According to AM05, CaSnTe₂ (P1) has a theoretical band gap of 0.2 eV. At the r2SCAN+D3(BJ) level, PtS₂ (C2/m) shows a theoretical band gap of 1.0 eV. In the lab, PtS2 (P-3m1) shows a band gap of 0.95 eV (layer-type structure). According to HSE06 hybrid DFT, beta-TaNO (P2₁/c) (+0.8% isotropic strain within the (010) plane) has a theoretical band gap of 3.1 eV. When unstrained TaNO (P21/c) is measured, the band gap is 2.4 eV. At the HSE06 hybrid DFT level, In₂Al₄Sb₃As₃ (P3m1) shows a theoretical band gap of 0.4 eV.